full-Heusler MnCo2Al; PBEsol+DMFT; largest lasting magnetic moment of any d shell in the paramagnetic regime: 3.237 μ_B; maximum short-time (τ = 0) d-shell moment: 3.460 μ_B
Ag7Cd in #225; HSE; volume per atom: 18.0 Å^3/atom